DFT results

wurtzite AlN in P63mc, Mn on Al's site, net spin 3 μB at charge +1 and 4 μB at charge 0 | DFT-HSE06 | trap level Et − Ev (+/0): 1.32 eV | trap depth Ec − Et (+/0): 4.27 eV
H_i near a-Al2O3 on β-Ga2O3(-201), on the a-Al2O3 side, 4.2 Å from interface 2, bonds: 1 O at charge +1, 2 Al at charge -1 | TASK (remark: one site in one model; one charge is only metastable; its depth differs with its charge; the same calculation in HSE06 missed its lab check) | (+1/-1) charge transition level above the VBM of β-Ga2O3: 4.32 eV
amorphous In-Ga-Zn-O (In:Ga:Zn = 4:1:1), In atom (bonded to 4 O; to 5 O without the defect; 2.51 Å from the defect) at an O vacancy holding one H (charge +1; as H on metal; the missing O was bonded to 4 In; nearest metals In at 2.1 Å, In at 2.3 Å, In at 2.5 Å, In at 2.6 Å and Ga at 3.3 Å) | HSE06 on r²SCAN geometries (remark: such values missed their lab check, which had only other elements; a learned potential made the glass) | ¹¹⁵In NQCC (C_Q): -277 MHz
[MgBr(H2O)5]⁺(aq), octahedral, spin multiplicity 1 | ωB97M-V/SMD//B3LYP-D4 with no outer waters | HOMO energy level (E_HOMO): -9.275 eV | E_LUMO (possibly a diffuse state): 0.391 eV | continuum solvation free energy ΔG_solv: -359.8 kJ mol⁻¹ | dipole moment μ about the centre of mass: 15.73 D
Zn interfacial diffusion along the coincidence boundary between Cu(111) and 3C-SiC(111) terminated by Si, 13:9 lattice match, 13.9° rotation, strains of -1.4% and -1.4% in SiC | DFT-r2SCAN (remark: this method missed its lab check; an idealized interface) | energy penalty for substitutional occupancy by Zn relative to its most stable state there: 0.00 eV | energy of the Zn_Cu–v_Cu pair above the most favourable Zn configuration there: 0.89 eV
Sn diffusion along the coincident-site Cu(111)/TaN(0001) heterointerface (N-terminated, WC-type TaN), 4:3 lattice match, 30° rotation, strains of -0.6% and -0.6% in TaN | RPBE (remark: the same calculation in r2SCAN missed its lab check; an idealized interface) | E_seg relative to the most stable bulk Cu site (negative = bound): -0.10 eV
RuSi in Pm-3m, Ru migration by the vacancy mechanism, self-diffusion | optB86b-vdW on r²SCAN geometries (remark: not checked against measurements; sensitive to the numerical settings; activation energies built on it missed their lab check) | migration barrier in all three dimensions: 3.75 eV
A-type La2O3, Si_La–N_O complex, charge -1, spin 1/2, on the O site with 4 La at a mean 2.39 Å, about C1 symmetry, nucleus: O with 4 La at 2.32 to 2.42 Å, 4.61 Å from the atom with the most spin | DFT-HSE06 (remark: this charge is never the stable one; the cell is far too small for this state) | isotropic ¹⁷O HFCC: -2.43 MHz | anisotropic ¹⁷O hyperfine coupling constant b (A∥ = a + 2b): -4.13 MHz | CQ(¹⁷O): 0.92 MHz | asymmetry of the EFG tensor: 0.78 | spin density integrated over the atom's Voronoi cell: 0.079 electrons | atomic p spin population ρp (PAW sphere): 0.016 electrons
Si(001) with an overlayer of Al2O3, Al atom (bonded to 4 O at 1.73 to 1.86 Å; 4.3 Å from the defect's centre; 3.2 Å into the amorphous Al2O3 from the interface) at a Si dangling bond (backed by two Si and one O) (charge -1; 0.6 Å into the Si from the interface) in a stack | HSE06 ΔSCF (remark: atoms' shifts narrowly missed their lab check; one small model of the interface; the frozen core made Al's shifts 12% off in test molecules) | Al 2p chemical shift relative to the same atom in the absence of the defect: -0.13 eV
amorphous In-Ga-Zn-O (In:Ga:Zn = 3:1:1), Zn atom (neighbours O at 1.89, 1.95, 2.02 and 2.06 Å; nearest metal In at 3.03 Å; 2.35 Å from the defect) at interstitial H (charge +1; as a hydroxyl; nearest metals Zn at 2.4 Å, Zn at 2.4 Å, In at 2.7 Å, In at 2.9 Å and Ga at 3.0 Å) | DFT-r2SCAN (remark: such values missed their lab check; a learned potential made the glass) | C_Q (e²qQ/h) of ⁶⁷Zn: 31.3 MHz | asymmetry ηQ of the quadrupole coupling tensor: 0.09
S monomer on Al(111) | DFT-PBEsol (remark: the same calculation in r2SCAN+rVV10 missed its lab check on barriers) | lowest hopping diffusion barrier: 0.479 eV
wurtzite GaN in #186, Mo_i, charge +2, spin 1, about Cs symmetry, nucleus: Ga with 4 N at 1.93 to 1.96 Å, 3.88 Å from the atom with the most spin | r²SCAN on HSE06 geometries (remark: the isotropic part lacks core polarization; in a test radical the isotropic part was over 25% off the all-electron value) | Fermi contact term for ⁶⁹Ga: 36.1 MHz | anisotropic part (A∥ − a_iso)/2 of the ⁶⁹Ga hyperfine interaction: 2.34 MHz
monoclinic HfO2 in #14, C_O–Ba_Hf complex, charge +1, spin 1/2, on the O site with 3 Hf at a mean 2.08 Å, about C1 symmetry, nucleus: Hf with 7 O at 2.01 to 2.25 Å, 3.15 Å from the atom with the most spin | DFT-HSE06 (remark: this charge is never the stable one; the isotropic part lacks core polarization) | principal component of A(¹⁷⁷Hf) with the smallest absolute value: 30.9 MHz | intermediate-magnitude principal value of the ¹⁷⁷Hf hyperfine tensor: 31.4 MHz | ¹⁷⁷Hf principal hyperfine coupling constant (largest in magnitude): 37.7 MHz
the reaction chd* → cyclo[CH2CHCHCHCHCH]* + H* on Ru(0001) precovered with 3.1 Me-amd per nm², 1.59 nm² cell, Me-amd: N,N'-dimethylacetamidinate, chd: 1,3-cyclohexadiene | rev-vdW-DF2 (remark: this method missed its lab check on clean surfaces' barriers) | energy barrier for the surface reaction from the adsorbed initial state: 0.62 eV
the aqueous oxidation of the Si-H bond of Si(SiH3)F2-H (a cluster model of silicon) by H2O2 with NH3, 3 further explicit waters, etchant at 1 mol/L, its parts already together, multistep oxidation | r²SCAN-D4/SMD//B3LYP-D4 (remark: this method missed its lab check) | Gibbs free energy of association of the separated reactants into the reactant complex at 25 °C: 23.6 kJ mol⁻¹ | first transition-state free energy with respect to infinitely separated reactants (silicon–oxygen bond formation and hydrogen transfer, 25 °C): 24.0 kJ mol⁻¹ | Gibbs free energy change for forming the intermediate adduct from the separated reactants at 25 °C: -18.7 kJ mol⁻¹ | ΔG(25 °C) for separated reactants → TS2 (Si–H and O–O cleavage with H–O formation and H transfer): -3.9 kJ mol⁻¹ | relative free energy of the product complex (PC) at 25 °C, with the sum of the isolated reactants set to zero: -471.0 kJ mol⁻¹
reaction H2* + O* → OH* + H* on Al/Ru-terminated RuAl(110) | harmonic transition-state theory on RPBE//rev-vdW-DF2 (remark: DFT didn't follow the whole path) | log10 of the forward reaction rate per site in s⁻¹ at unit coverages and 200 °C: -1.2 | log10 of the forward reaction rate per site in s⁻¹ at unit coverages and 300 °C: 1.2 | log10 of the forward reaction rate per site in s⁻¹ at unit coverages and 400 °C: 2.9 | log10 of the site-normalized backward rate constant in s⁻¹ at unit coverages, 300 °C: 2.2
a 6-atom Bi cluster on bare TiC(100), lowest flat-lying form | r²SCAN+rVV10 | shortest intracluster Bi–Bi distance: 3.17 angstrom | nearest-neighbour distance to surface C: 2.26 angstrom | Q_Bader of the cluster: 0.68 e | Hirshfeld-partitioned net spin moment on the supported cluster: 0.0 Bohr magnetons | binding energy of the cluster to the surface, relative to the free cluster in the same frozen geometry (positive if bound): 10.04 eV
α-quartz SiO2(10-10) with 7.6 vicinal silanols per nm², ordered monolayer of the aminosilane C16H37NSi (O-H* + R-SiMe2(NMe2) → O-SiMe2R* + HNMe2, R = dodecyl), 2.55 molecules per nm², 2 per cell | rev-vdW-DF2 (remark: not checked against measurements) | reaction energy per molecule relative to the uncoated surface and gas-phase molecules (negative = favorable): -1.41 eV | monolayer formation energy per unit area from the uncoated surface and the gas (negative if favourable): -3.6 eV/nm²
non-crystalline HfSiO4, reaction Si-O + HCl → Si-Cl + H-O of one molecule with one Si-O bond, d(Si–O) = 1.65 Å, chosen as typical, attacked SiO_4 site, leaving O coordinated by 1 Si and 2 Hf (125°, 137° to the bond), molecule beside the bond, unreacted | r²SCAN+rVV10 (remark: a learned potential made the glass) | distance of the departing oxygen atom from the attacked silicon atom: 1.65 angstrom | Si(attacked)–Cl(molecule) distance: 3.69 angstrom | r(Cl_mol···H_transferred): 1.31 angstrom | d(O_leaving–H_transferred): 3.52 angstrom
the gas-phase ion-pair formation e⁻ + Cr(CO)4(N2) → Cr(CO)4⁻ + N2⁺ + e⁻ | r²SCAN-D4//ωB97X-D3(BJ) (remark: not checked against measurements) | thermochemical onset at 0 K: 14.60 eV
diamond cubic Si in Fd-3m, C on Si's site next to N on Si's site, net spin 1 μB at charge 0 and 0 μB at charge -1 | HISS + one-dimensional multiphonon theory with HSE06 coupling (remark: from an extrapolated curve; other routes probably dominate; such values missed their lab check badly, and real capture can be far faster) | direct multiphonon hole capture cross-section at 300 K, charge state -1: 1.1e-19 cm²
Mg cluster with 3 atoms on Ta(110), energetically preferred flat adsorption geometry | r²SCAN+rVV10 | shortest intracluster Mg–Mg distance: 3.36 angstrom | nearest-neighbour distance to surface Ta: 2.86 angstrom | Q_Bader of the cluster: 3.01 e | Hirshfeld-partitioned net spin moment on the supported cluster: 0.0 Bohr magnetons | binding energy of the cluster to the surface, relative to the free cluster in the same frozen geometry (positive if bound): 6.61 eV
F* on Si-terminated NbSi2(10-12) pre-covered with 16.3 F nm⁻², in-plane cell area 1.53 nm² | rev-vdW-DF2 (remark: this method missed its lab check on clean surfaces; the surface itself rearranges; the layer rearranges into a higher form than its reference, and a lower one may exist; the layer has a lower arrangement that the search missed; may include a further rebuilding of the surface) | adsorption energy ΔE_ads (exothermic negative): -4.84 eV | shift in adsorption energy vs. the clean surface (positive if weaker): 0.31 eV
clean GaSb(110) slab, etch step (*Br)(*SbH)GaBr2 → the surface without it + GaBr3(g) (GaBr3 leaving; once the site has reacted with 3 HBr), surface area of 1.58 nm² per cell | r²SCAN+rVV10 | zero-point correction to the reaction energy to the separated products: -0.02 eV